Computed values

Compound	Symmetry	Case	Method	Remark	Result	observed
(11-20)-oriented InAlO3 surface	R3c, rhombohedral	film thickness 5.2 Å	HSE	-	calculated energy gap 2.89 eV	-
SnGe13Si2	P3m1, trigonal	In atom occupying a Ge lattice site (site 8 of 13), site fraction 1/39	PET-OMat-S (machine-learned potential)	-	substitution energy 0.79 eV	-
(11-20)-oriented Zn3SSe2 surface	P3m1, trigonal	film thickness 4.0 Å	GLLB-SC	-	calculated energy gap 4.39 eV	-
L12 Ni3Pd	-	-	MACE-MPA-0 (machine-learned potential)	-	ΔHf 0.04 eV atom⁻¹	-
TiSSe	-	neutral Se-on-S antisite in a sheet, 36-atom cell	LDA	-	calculated ε(lowest unoccupied) − ε(highest occupied) 0.000 eV	-
(11-20)-oriented Sr2OS surface	R-3m, rhombohedral	film thickness 5.9 Å	LDA	-	CBM depth below vacuum 1.97 eV	-
magnesium oxide (MgO)	-	(110) slab, film thickness 9.0 Å	GGA-PBEsol	doubtful: it includes the strain energy of another functional's geometry	surface energy σ 2.28 J m⁻²	MgO (Fm-3m): mean surface energy 1 J/m² (298 K, in vacuum or inert gas)
CrI3	P3112	-	MACE-MPA-0+D3(BJ) (machine-learned potential)	-	volume per atom 33.2 Å³/atom	-
(110)-oriented VNiSi surface	F-43m, cubic	film thickness 7.8 Å	GGA-PBE	doubtful	density of electronic states g(E) within roughly 0.2 eV on either side of the Fermi level 0.614 states/eV per atom; max. atomic spin moment ms 0.000 Bohr magnetons; spin polarisation near the Fermi level -14.08 %	-
Ga2PSb	Pmc2_1, orthorhombic	-	GGA-PBE	-	volumetric mass density 4.841 g/cm³; mean NN distance 2.466 angstrom; lattice constant a 4.127 angstrom; cell parameter along the b axis 7.150 angstrom; c lattice constant 6.793 angstrom; mean P–neighbor distance (4 nearest neighbors) 2.423 angstrom	-
WMoSe4	P-6m2, hexagonal	neutral W vacancy, vs. pure elements, 24 atoms/cell	MACE-MPA-0+D3(BJ) (machine-learned potential)	-	energy of formation 3.06 eV	-
RuFeBr6	R3, rhombohedral	2D form, 1L	rev-vdW-DF2	doubtful	density of electronic states g(E) within roughly 0.2 eV on either side of the Fermi level 1.298 states/eV per atom; spin polarisation near the Fermi level 18.25 %; max. atomic spin moment ms 3.565 Bohr magnetons	-
SnSSe	C2/m, monoclinic	2D form, 1L	PBE+D3(BJ)	-	cleavage energy 0.33 J m⁻²	-
In7AlP2As6	Pm, monoclinic	Ge atom occupying an As lattice site (site 6 of 6), dopant: Ge, 16.7%	GGA-PBE	-	lattice constant a 8.591 angstrom; cell parameter along the b axis 4.259 angstrom; c lattice constant 12.25 angstrom; average of the 4 shortest interatomic distances from the doping site 2.676 angstrom; change in cell volume per atom 0.056 %	-
HfZrO4	P21/m	-	GGA-PBEsol	doubtful: it includes the strain energy of another functional's geometry	ΔHf -3.58 eV atom⁻¹	-
BaZn2As2	Pnma	(010) surface, 4.2 Å film	revPBE+D3(BJ)	doubtful: it includes the strain energy of another functional's geometry	surface energy σ 0.98 J m⁻²	-
GaAlP2	R3m	-	GGA-PBE	-	mean clamped-ion dielectric constant 9.341; directionally averaged long-wavelength refractive index 3.056	-
GeCr2SiSe6	R3, rhombohedral	2D form, 1L	r²SCAN	-	IP 5.98 eV	-
tantalum pentoxide (Ta2O5)	Cmmm, orthorhombic	(010) slab, film thickness 19.5 Å	GGA-PBE	-	surface energy σ 0.67 J m⁻²	-
germanium diselenide (GeSe2)	I-42d, tetragonal	(110) slab, film thickness 12.8 Å	GGA-PBE	-	calculated direct gap Eg,dir 1.461 eV	bulk GeSe2 (P21/c): band gap 2.5 eV (crystalline)
Hf2Zr2NbC3N2	Imm2	-	GGA-PBEsol	-	volume per atom 11.8 Å³/atom	-
Co4NiPt3B4	Amm2, orthorhombic	-	PET-OMat-S (machine-learned potential)	-	volume per atom 10.3 Å³/atom	-
ZrSSe	P3m1	-	LDA	doubtful: it includes the strain energy of another functional's geometry	ΔHf -1.52 eV atom⁻¹	-
AuH4CoO4	P-1, triclinic	2D form, number of layers: 2	r²SCAN+rVV10	-	IP 3.33 eV	-